{"formula": "gaseous LaOF", "case": "name: fluorooxolanthanum", "xc": "r2SCAN-D4//ωB97X-D3(BJ)", "remark": "not checked against measurements; the ion may have a lower form", "adiabatic electron affinity [eV]": 0.77, "anion vertical detachment energy [eV]": 0.91}
{"formula": "hexagonal Laves phase TaCr2", "case": "r2SCAN lattice parameters and atomic positions", "xc": "DFT (PBEsol)", "product ρλ of resistivity and mean free path (constant mean free path, along a) [×10⁻¹⁶ Ω m²]": 15.8, "product ρλ of resistivity and mean free path (constant mean free path, along c) [×10⁻¹⁶ Ω m²]": 10.5, "product ρλ of resistivity and mean free path (constant mean free path, from the conductivity's mean over directions) [×10⁻¹⁶ Ω m²]": 13.5}
{"formula": "nitrogen substituting for oxygen in amorphous In2O3", "case": "O site with In nearest neighbors at 2.09, 2.14, 2.21 and 2.27 Å before doping, E_C − E_F = 0, energies referred to ½N2 and ½O2", "xc": "HSE06 (relaxed in HSE06)", "remark": "a learned potential made the glass; not checked against measurements, and a related check on crystals missed; one site in one model", "formation energy (charge +1) [eV]": 5.13, "formation energy (charge 0) [eV]": 5.17, "formation energy (charge -1) [eV]": 4.43}
{"formula": "the gas-phase ligand exchange IrF6 + BCl3 → IrClF5 + BCl2F", "xc": "transition-state theory with Eckart tunneling on PW6B95-D3(BJ)//ωB97X-D3(BJ)", "remark": "not checked against measurements; strong spin-orbit coupling is left out", "log10 of the rate constant in cm³ molecule⁻¹ s⁻¹ (100 °C, high-pressure limit)": -22.0, "log10 of the rate constant in cm³ molecule⁻¹ s⁻¹ (200 °C, high-pressure limit)": -20.2, "log10 of the rate constant in cm³ molecule⁻¹ s⁻¹ (300 °C, high-pressure limit)": -19.1, "log10 of the rate constant in cm³ molecule⁻¹ s⁻¹ (400 °C, high-pressure limit)": -18.2}
{"formula": "rocksalt MgO with 2 Mg replaced by Be in a supercell of 16 formula units", "case": "one quasi-random cell, (111) film clamped to the lattice of VN, space group P1, pseudocubic axes a ≤ b ≤ c", "xc": "PBEsol on r2SCAN+rVV10 geometries", "remark": "not checked against measurements", "mean Born effective charge of Be along a [e]": 1.97, "mean Born effective charge of Be along b [e]": 1.98, "mean Born effective charge of Be along c [e]": 2.03, "mean Born effective charge of Mg along a [e]": 1.95, "mean Born effective charge of Mg along b [e]": 1.96, "mean Born effective charge of Mg along c [e]": 1.95}
{"formula": "Re on the W sublattice in 2D Janus WSSe (2H, free-standing monolayer)", "xc": "r2SCAN+rVV10", "remark": "such values missed their lab check", "transition level above valence band (+1/0) [eV]": 1.17, "transition level below conduction band (+1/0) [eV]": 0.68, "transition level relative to the vacuum level (+1/0) [eV]": -4.49, "transition level above valence band (0/-1) [eV]": 1.97, "transition level below conduction band (0/-1) [eV]": -0.12, "transition level relative to the vacuum level (0/-1) [eV]": -3.70}
{"formula": "amorphous SiO2 with 4.1 OH per nm², carrying the product of Ru(chd)(CO)3 → Ru(chd)(CO)2* + CO", "case": "reaction Ru(chd)(CO)2* + H2 → RuH(CO)2(chd·H)*, lateral cell area 1.45 nm², under 10 Pa of gas", "xc": "transition-state theory on HSE06-D3(BJ)//r2SCAN+rVV10", "remark": "not checked against measurements; one patch of a glass that a learned potential made; the precursor's own reaction is doubtful; the product can fall back, so it assumes a further step that takes 1 s; the slab has a lower form; with estimated vibrations", "log10 of the net rate per site in s⁻¹, ignoring competing reactions (150 °C)": -13.9, "log10 of the net rate per site in s⁻¹, ignoring competing reactions (250 °C)": -11.0, "log10 of the net rate per site in s⁻¹, ignoring competing reactions (350 °C)": -10.7, "log10 of the net rate per site in s⁻¹, ignoring competing reactions (450 °C)": -10.9}
{"formula": "(0001) face of graphite", "case": "one impact of a neutral 5 eV Ar atom, polar angle of incidence 60°, impact parameters of 1.74 Å and 1.03 Å with respect to two first-layer C atoms, surface temperature 0 K", "xc": "PBEsol molecular dynamics", "remark": "not checked against measurements; one trajectory, not a mean", "greatest depth of the Ar (below the host's highest atom, negative above it) [Å]": -2.22, "greatest recoil energy of any of the slab's atoms [eV]": 0.24}